DFT results

## CsSc4Se6 in C2/m
DFT (r2SCAN) results
modulus of rigidity (G): 27 GPa
E: 68 GPa

## NiCu6Zn8 in P-3m1
DFT (r2SCAN) results
modulus of rigidity (G): 35 GPa
E: 97 GPa

## ordered Hf$_{0.8}$Ti$_{0.2}$C in I4/m
DFT (r2SCAN) results
modulus of rigidity (G): 190 GPa
E: 453 GPa

## K8Sr8Sn8HCl38F in P1
r2SCAN+rVV10 results
modulus of rigidity (G): 13 GPa
E: 35 GPa

## Pt4Bi3Sb5 in R3
DFT-PBEsol results
modulus of rigidity (G): 48 GPa
E: 126 GPa

## Ni$_3$Pt$_{13}$Cu$_2$ intermetallic in P31m
DFT (r2SCAN) results
modulus of rigidity (G): 80 GPa
E: 216 GPa

## InAlSiS$_4$ in I222
DFT-PBEsol results
modulus of rigidity (G): 14 GPa
E: 35 GPa

## potassium metaarsenate in P$\bar{1}$
DFT (r2SCAN) results
modulus of rigidity (G): 11 GPa
E: 27 GPa